Rb2KGaF6 (space group #225) was studied in LDA, where its rubidium p-band centre (occupied states only) equals -6.56 eV and its energy of the F p band bottom relative to the Rb p band top equals 3.46 eV.